With DFT (LDA), we obtain for GaAlSb2 [R3m] (-2% biaxial strain in the (0001) plane) a strain along the (0001) plane normal of 1.130 %. With PBE+D3, we obtain for rhombohedral GaBAsSb [R3m, #160] a B0 of 76 GPa. Calculations on beta-Si₃N₄ [P6₃/m, #176] ((0001) biaxial strain, ε = +0.75%) with DFT-PBE yield a cell parameter a of 7.721 Å, a lattice parameter c of 2.918 Å, a crystallographic density Dx of 3.092 g/cm3, a mean NN distance of 1.752 Å, a distance from silicon to the closest atom in its first coordination shell of 1.752 Å and a longest center-to-vertex distance in the Si coordination polyhedron of 1.757 Å. As measured, unstrained Si3N4 (β, P63/m) has a = 7.608, c = 2.911 Å and a density of 3200 kg/m³. With DFT-r2SCAN, we obtain for monoclinic In₃AlB₂N₆ [Cm, #8] a ⟨d⟩ from the In site to its 4 NNs of 2.137 Å. With HSE06@PBE, we obtain for orthorhombic Na₂Bi₂S₃Se [Imm2, #44] a calculated energy band gap of 1.10 eV. Calculations on tetragonal SrCaCu₂O₄ [P4/mmm, #123] ((110) biaxial strain, ε = -2%) with AM05 yield a near-Fermi-level density of states (DOS, window half-width ≈ 0.2 eV) of 0.184 states/eV per atom, an elastic strain energy of 8.210 meV per atom and a mean biaxial stress (tension positive) of -5.523 GPa. Calculations on a 2D slab of Pb₂SSe (in-plane uniaxial ε = -1%, ⊥ shortest lattice translation) with DFT-PBEsol (remark: doubtful) yield an elastic strain energy of 0.548 meV per atom and a uniaxial stress (tension positive) of -0.383 N/m. Calculations on tetragonal HfZrC₂ [P4/mmm, #123] with DFT-PBEsol yield a wavenumber of the lowest-lying optical phonon at the Brillouin zone centre (negative if imaginary) of 185.6 1/cm. Calculations on HfGeSi2O8 [P2221] with DFT-PBEsol yield an electron effective mass of 0.43 m0. Calculations on cubic Ag₂Se [Fm3̄m, #225] with PET-OMAD-S (machine-learned potential) yield a wavenumber of the lowest-lying optical phonon at the Brillouin zone centre (negative if imaginary) of 74.53 1/cm. With DFT-PBE, we obtain for Nb3VCN3 [Pmm2] (-1% uniaxial strain along [010]) a cell parameter a of 3.092 Å, a lattice parameter b of 4.331 Å, a lattice parameter c of 6.225 Å, a crystallographic density Dx of 7.644 g/cm3, a mean NN distance of 2.128 Å and a distance from niobium to the closest atom in its first coordination shell of 2.151 Å. With DFT-PBE, we obtain for In6PAs3Sb2 [P3m1] (-2.4% biaxial strain in the (0001) plane) a strain along the (0001) plane normal of 1.391 %. Calculations on a 2D slab of CuGeO₂ with SevenNet-0 (machine-learned potential) yield a heat of formation of -0.79 eV per atom. With PBE+D3, we obtain for monoclinic Al₄B₃P₇ [Cm, #8] ((001) biaxial strain, ε = +1%) (remark: doubtful) an electron effective mass of 0.34 m0. Calculations on TiSiC2 [P3m1] (P3m1 order with 38% unlike pairs) with DFT-PBE yield a heat of formation of -0.16 eV per atom. Calculations on monoclinic Ni₂TeCS₂ [P2₁, #4] (+1% biaxial (001) strain at constant perpendicular cell length) with DFT-PBE yield a near-Fermi-level density of states (DOS, window half-width ≈ 0.4 eV) of 0.563 states/eV per atom, an elastic strain energy of 1.724 meV per atom and a mean biaxial stress (tension positive) of 1.751 GPa. With DFT (LDA), we obtain for TaSn2S6 [P-3m1] a heat of formation of -0.83 eV per atom. With DFT-PBEsol, we obtain for trigonal NbW₃CrN₅ [P3m1, #156] (-1.5% biaxial (0001) strain at constant perpendicular cell length) (remark: doubtful) a largest on-site spin moment of 0.334 μB. With DFT-PBE, we obtain for L10 NiFe [P4/mmm] (at 20 GPa) a near-Fermi-level density of states (DOS, window half-width ≈ 0.2 eV) of 0.617 states/eV per atom, a mean magnitude of the group velocity on the Fermi surface of 4.662 10⁵ m/s and a largest on-site spin moment of 2.469 μB. In experiments on Fe0.5Ni0.5 (alloy, Fm-3m) at ambient pressure, the ordered moment is 2.6 μB (for Fe, neutron diffraction and magnetometry). Calculations on orthorhombic Be₇HgSe₆Te₂ [Amm2, #38] with DFT-PBEsol yield a calculated minimum direct band gap of 1.787 eV. With DFT-PBE, we obtain for trigonal SnC₂ [P3̄m1, #164] a near-Fermi-level density of states (DOS, window half-width ≈ 0.2 eV) of 0.193 states/eV per atom. Calculations on orthorhombic In₆P₅As [C222, #21] ((001) biaxial strain, ε = -1.2%) with DFT-r2SCAN yield a calculated minimum direct band gap of 0.887 eV. With PBE+D3(BJ), we obtain for AlB5N3P3 [Amm2] (remark: doubtful) an electron effective mass of 0.20 m0. With optB88-vdW, we obtain for 2H-SiGe a B0 of 74 GPa.